DFT (PBEsol) predicts that Fe3AlSiGe (space group P4mm) has a volume per atom of 11.1 Å3/atom. HSE06 hybrid DFT gives MgPb3TeS2Se (space group P1) (pressure: 1.5 GPa) a volume per atom of 26.5 Å3/atom.